DFT results

Ti₄Ni₄Si₇ in I4/mmm by DFT-r2SCAN -> formation enthalpy -0.7 eV per atom